First-principles data

Crystal & Space group & System & Theory & Remark & Result \\
\hline
NaCaYF6 & P3 & - & DFT-PBEsol & - & volume 12.0 Å³/atom \\
VRu2MoN4 & P-3m1 & - & RPA@r2SCAN & - & formation energy 0.14 eV/atom \\
C$_{14}$H$_8$N$_2$ & P2$_1$ & under an applied pressure of 1.5 GPa & PBEsol+D3(BJ) & doubtful: this method may have relaxed the cell to another structure than the given one & electron effective mass 2.19 m_e \\
Pd3Ag2 & P4/mmm & -1% biaxial strain in the (001) plane & DFT-r2SCAN & - & volume 15.7 Å³/atom \\
Ru2Ir3Ag3 & Pmm2 & - & SevenNet-l3i5 (machine-learned potential) & - & formation energy 0.42 eV/atom \\
V$_3$Cr$_3$Ge$_2$ & Pmm2 & shear strain of +3% between the [010] and [001] directions & DFT-r2SCAN & - & density of states within about 0.2 eV of the Fermi level 0.460 states/eV per atom; energy relative to the unstrained cell 4.028 meV/atom; shear stress 3.492 GPa \\
LiMgPdPb & F-43m & - & AM05 & - & formation energy -0.43 eV/atom \\
Sc$_2$TiN$_3$ & Cmmm & - & DFT-HSE06 & doubtful: it includes the strain energy of another functional's geometry & formation energy -1.98 eV/atom \\